## α-cristobalite SiO2(101) with 4.9 single silanols per nm², band of the scissor of CH2 bonded to two C (mixed with the antisymmetric deformation of CH3 bonded to O; antisymmetric deformation of CH3 bonded to C; 2 modes per cell) at the reacting site after the step O-H* + Si(nPr)(OMe)3 → O-Si(nPr)(OMe)2* + MeOH, 1.6 nm² cell
rev-vdW-DF2 results
remark: such values missed their lab check in r2SCAN+rVV10; the product may have lower forms
intensity-weighted average harmonic wavenumber: 1442 1/cm